First-principles data

ωB97M-V//r2SCAN+rVV10 run on amorphous SiO2 with 4.1 OH per nm², etch step (*O)2SiF(OH) + HF(g) → (*O)2SiF2 + H2O(g) (HF replacing OH), at a site where one Si atom starts bonded to F at 1.59, O at 1.59, O at 1.61, O at 1.63 Å, 1.45 nm² cell (remark: r2SCAN+rVV10 missed its lab check on barriers; one patch of a glass that a learned potential made; one site of one small amorphous model; the reference surface relaxed to a lower form; the surface is metastable, as it has a lower form) finished: activation barrier (from the adsorbed state) = 0.98 eV, transition-state energy (relative to the separated reactants) = 0.51 eV, reverse barrier (from an intermediate) = 1.16 eV
RPBE//r2SCAN+rVV10 run on (110) face of silicon capped with hydrogen atoms, reaction SiCl2(g) + H* → SiHCl2* (insertion in a surface bond) at a surface Si atom, surface supercell of 1.25 nm² (remark: not checked against measurements) finished: activation barrier (from the adsorbed state) = 0.73 eV, transition-state energy (relative to the separated reactants) = 0.81 eV, reverse barrier = 1.81 eV, overall barrier (largest rise from any state to a later one) = 0.81 eV